TASK on r2SCAN geometries run on V-substituted Ge (Fd-3m, dopant site fraction 3.12%, dopant density 1.4×10²¹ cm⁻³), periodic neutral impurities, r2SCAN lattice of the undoped host, spin-orbit coupling neglected, conduction band minimum taken at the L point (remark: not checked against measurements; the valence band edge is ill-defined) finished: theoretical mean energy of the majority-spin impurity band in the gap (above the valence band edge) = 0.78 eV, theoretical bottom of the majority-spin impurity band in the gap (above the valence band edge) = 0.59 eV, theoretical top of the majority-spin impurity band in the gap (above the valence band edge) = 1.18 eV, filling of the majority-spin impurity band in the gap = 0.0 %, share on V of the majority-spin impurity band in the gap = 54 %, share on V's neighbors of the majority-spin impurity band in the gap = 10 %
r2SCAN+rVV10//rev-vdW-DF2 run on H elimination, SiH₃N(C(CH₃)(NCH₃))(CH₃)* → SiH₂N(C(CH₃)(NCH₃))(CH₃)* + H*, on Ni/Si-terminated NiSi(010) (b < a < c axis convention) (remark: not checked against measurements) finished: reaction energy (each species adsorbed separately) = -1.09 eV
HSE run on alpha-Ga2O3 [R-3c], As on O's site, charge +5, As relaxed off the site, like an interstitial beside a vacancy finished: distance from As to Ga (the 4th nearest Ga among the neighbors of As and of its starting site) = 3.19 Å
RPBE on r2SCAN geometries run on NbAl₃ [I4/mmm, tetragonal], Y substitutional on Al, most stable of the symmetry-inequivalent sites (remark: not checked against measurements) finished: solution energy (against bulk Y and bulk Al) = 1.73 eV
r²SCAN run on in-plane Si diffusion at the Ir(111)/TiN(111) coincidence interface (N-terminated TiN), 16:13 coincidence cell, rotation angle 13.9°, TiN strained by 0.8% and 0.8% (remark: this method missed its lab check; an idealized interface) finished: migration barrier of the pair of substitutional Si and a vacancy on Ir sites (along [-101]) = 2.27 eV, migration barrier of the pair of substitutional Si and a vacancy on Ir sites (along [1-21]) = 2.27 eV, migration barrier of the Si interstitial or interstitialcy (along [-101]) = 1.55 eV, migration barrier of the Si interstitial or interstitialcy (along [1-21]) = 1.55 eV
DD-r2SCAN run on α-Al₂O₃, defect pair of a Hf substitutional on Al and an Y substitutional on Al, charge-state-specific ground-state geometry (remark: not checked against measurements) finished: relaxation volume (charge +1, Fermi level at the valence band top) = 22.9 Å³, relaxation volume (charge +1, Fermi level at the conduction band bottom) = 31.0 Å³, slope of the formation energy with tensile biaxial strain in the (001) plane (charge +1, Fermi level at the valence band top) = -699 meV/%, slope of the formation energy with tensile strain under uniaxial stress along [100] (charge +1, Fermi level at the valence band top) = -247 meV/%
optB88-vdW//rev-vdW-DF2 run on reaction Ir(MeCp)(chd)* + H* → Ir(chd)* + MeCpH* on Ir(100), MeCpH: 1-methylcyclopentadiene, chd: 1,3-cyclohexadiene (remark: the same calculation in rev-vdW-DF2 missed its lab check; an adsorbate's ring lies on the surface, and has nearly left its metal; the saddle is only one stage's, and another may be higher; the barrier may be far too high, as the path may not begin at the reactant's lowest pose; DFT didn't follow the whole path) finished: activation barrier from the separately adsorbed reactants = 1.01 eV
ωB97M-V//ωB97X-D3(BJ) run on gas-phase dissociation LaCp2Br → LaCp2 + Br (remark: not checked against measurements) finished: bond dissociation energy at 0 K = 4.83 eV
RPBE//rev-vdW-DF2 run on CH₃NH(ads) → CH₂NH(ads) + H(ads) on Al/Cu-terminated η2-CuAl(001) in the b < c < a axis setting (remark: the saddle is mainly another motion than the bond's breaking) finished: activation barrier from the adsorbed reactant = 1.28 eV
r2SCAN on HSE06 geometries run on zinc-blende GaP [F-43m], Tc on Ga's site, charge -1, spin 1/2, about C3v symmetry, nucleus: P with 1 Tc at 2.29 Å and 3 Ga at 2.34 to 2.37 Å, 2.29 Å from the atom with the most spin, mean of 3 alike finished: net spin on the atom (in its Voronoi cell) = 0.028 electrons
LAK on r2SCAN geometries run on a-In-Zn-O (cation ratio In:Zn = 2:1), O atom (bonded to 4 In; 3.90 Å from the defect) at an O vacancy holding one H (charge +1; as H on metal; the missing O was bonded to 3 In; nearest metals In at 2.1 Å, In at 2.2 Å, In at 2.5 Å, Zn at 3.1 Å and Zn at 3.1 Å) (remark: such values missed their lab check; a learned potential made the glass; the sign means little, as η is near 1) finished: quadrupole coupling C_Q of ¹⁷O = 1.82 MHz
PBEsol ΔSCF on r2SCAN+rVV10 geometries run on adsorbate-free Cu (111) facet, C atom (bonded to O and 2 Co; one of 2 alike) of intact adsorbed Co2(CO)8, coverage 1.14 × 10¹⁴ cm⁻² (remark: not checked against measurements; at best metastable, as a reacted form is lower) finished: core-level C 1s binding-energy shift (relative to C bonded to O and 2 Co in gaseous Co2(CO)8, after adding the adsorbate-free surface's work function) = -2.43 eV
DD-r2SCAN run on cubic Y₂O₃, Ti substitutional on Y, charge-state-specific ground-state geometry (remark: not checked against measurements) finished: transition level above valence band (0/-1) = 5.95 eV, pressure coefficient of the transition level's height above the valence band (0/-1) = 47 meV/GPa, pressure coefficient of the transition level's depth below the conduction band (0/-1) = -18 meV/GPa
GGA-PBEsol run on Ru [P6₃/mmc, hexagonal], adsorbed S* on the (0001) facet, unreconstructed vicinal (01-19) surface, close-packed B steps (triangular microfacet) alternating with A steps, mean terrace width 10.5 Å, S adsorbed in an fcc hollow site at the terrace center, bound to 3 terrace Ru atoms, one S per 8.1 Å of step length (remark: not checked against measurements) finished: energy relative to its best terrace site = 0.13 eV
r²SCAN run on interstitial O atom in the vicinity of the a-HfO₂/a-Al₂O₃ interface, depth 4.4 Å in a-HfO₂ from interface 2, q = +2: 1 Hf and 2 O neighbours, q = -2: 3 Hf neighbours, EF = E_VBM(a-HfO₂), referenced to gas-phase O₂ (remark: one site in one model; not checked against measurements) finished: formation energy (charge +1) = 0.77 eV, formation energy (charge 0) = 0.70 eV
r²SCAN run on amorphous In2O3, O atom (bonded to 4 In; 3.36 Å from the defect) (the higher in coupling of 2 such) at an O vacancy with one H 2.1 Å away (charge -1; as H on metal; the missing O was bonded to 3 In; the metals nearest to the vacant site are In at 1.6 Å, In at 1.8 Å, In at 2.1 Å, In at 3.6 Å and In at 3.8 Å) (remark: such values missed their lab check; a learned potential made the glass; it may ionize in a larger cell; metals trap two of the electrons, and in HSE06 such forms are almost never as stable as charge +1) finished: quadrupole coupling C_Q of ¹⁷O = -0.91 MHz, field-gradient asymmetry η = 0.83
r2SCAN ΔSCF on r2SCAN+rVV10 geometries run on fluorine-passivated Si(100)-2×1 surface with a single F on every dimer atom, C atom (in C4F5; bonded to 2 C and F) of reacted hexafluorobutadiene (split into C4F5 (on Si) and F (on Si)), coverage 0.85 × 10¹⁴ cm⁻² (remark: its lab check passed, but had no case like this; other products may be lower) finished: core-level C 1s binding energy (from the vacuum level of the adsorbate-free surface, calibrated to one measured line) = 293.17 eV
B3LYP-D4/C-PCM with no outer waters run on [Ti(C₆H₄O₂)₂(OH)(H₂O)]⁻ in aqueous solution, distorted octahedral, singlet, ligand bound by 4 phenolic O; ligand, in any protonation state: catecholate finished: shortest bond length from Ti to the ligand's phenolic O = 1.933 Å, longest bond length from Ti to the ligand's phenolic O = 1.990 Å, bond length from Ti to hydroxide = 1.871 Å, bond length from Ti to water = 2.175 Å
harmonic transition-state theory on r2SCAN+rVV10//rev-vdW-DF2 run on O₃* dissociation to O₂* + O* on CO/Rh(111) with 9.9 CO species/nm², surface cell area 1.01 nm² (remark: the same calculation in rev-vdW-DF2 missed its lab check on clean surfaces' barriers; it may split as it lands; the slab's lower magnetic state isn't used) finished: log10 of the forward rate constant in s⁻¹ (200 °C) = 12.9, log10 of the forward rate constant in s⁻¹ (300 °C) = 12.9, log10 of the forward rate constant in s⁻¹ (400 °C) = 12.9
r²SCAN run on amorphous Y₂Si₂O₇ with one added Rh atom, charge state +2, averaged over the lowest-energy site in each cell (remark: this method missed its lab check; a learned potential made the glass) finished: distance from Rh to its nearest atom = 2.00 Å
r2SCAN + Landauer transport run on manganese substituting for Si at the Σ3 (112)[1-10] symmetric tilt grain boundary in fluorite CoSi₂, areal solute density 0.96 atoms/nm² (remark: this method missed its lab check on pure metals' clean boundaries; what a magnetic solute adds depends strongly on the functional; may not be converged) finished: specific resistance added to the clean boundary's = 0.090 fΩ m², specific resistance = 1.80 fΩ m², mean electron reflection probability = 59.4 %, Landauer conductance per area = 0.3297 ×10¹⁵ S/m²
transition-state theory on RPBE with r2SCAN+rVV10's prefactor run on one Mn atom adsorbed on the (111) face of TiN terminated by NH in place of every atom of the next N plane (remark: the same calculation in r2SCAN+rVV10 missed its lab check on barriers; functionals disagree on its spin; an idealized termination) finished: rate per path of hopping in the easiest direction (25 °C) = 410 s⁻¹, rate per path of hopping in the easiest direction (100 °C) = 43000 s⁻¹, rate per path of hopping in the easiest direction (250 °C) = 8.5e+06 s⁻¹, rate per path of hopping in the easiest direction (400 °C) = 1.6e+08 s⁻¹
r2SCAN+rVV10 run on amorphous InGaZnO₄ bearing 6.9 OH groups per square nanometer, C atom (in C3H7AlO; bonded to H, O and 2 C) of the adsorbed product of the step O-H* + O-AlMe(OiPr)* → (O)2Al(OiPr)* + CH4 (earlier: AlMe2(OiPr) monomer binds at O-H and loses Me as CH4), coverage 0.86 × 10¹⁴ cm⁻² (remark: one small patch, and a learned potential made the glass; the surface is metastable, as it has a lower form; the product may have lower forms) finished: bond length C-H = 1.10 Å, bond length C-O = 1.45 Å, bond length C-C = 1.51 Å, height above the adsorbate-free surface's top heavy atom = 1.7 Å
r2SCAN with HSE06 band edges run on MgZn7Se8 [F-43m], Ca on Mg's site, an ordered alloy, with the pure elements as reservoirs (remark: not checked against measurements) finished: formation energy with Fermi level in mid gap = -0.37 eV, most stable charge with Fermi level in mid gap = 0.00 e